DFT results

r2SCAN run on Cu2 O4 Ta1 [Cc] finished: crystal density = 7.35 g/cm³, energy relative to the most stable decomposition products = 72 meV per atom, atomization energy per atom = 5.68 eV atom⁻¹, density of states at the Fermi level = 0.15 per eV per atom
r2SCAN run on Cl6 Li2 Tc1 [P-31m] finished: magnetization M = 0.0 μB/atom
r2SCAN run on Cu1 Ir1 O2 [Pmmm] finished: ΔHf = -0.6 eV atom⁻¹
r2SCAN run on Sr3 Te5 W1 [I-4] finished: ΔHf = -1.1 eV atom⁻¹